{"compound": "SbAt3", "space_group": "No. 148", "method": "r²SCAN+D3(BJ)", "atomic volume [A^3/atom]": 44}
{"compound": "CrAlSe3", "space_group": "No. 36", "method": "vdW-DF-cx", "largest local magnetic moment (spin contribution) [μB]": 2.992}
{"compound": "La4YIn5", "space_group": "No. 123", "method": "PBEsol", "K_0 [GPa]": 56}
{"compound": "Ir2ZnAl", "space_group": "No. 225", "system": "(110) facet, 8.5 Å slab", "method": "HISS+SOC", "WF [eV]": 4.9}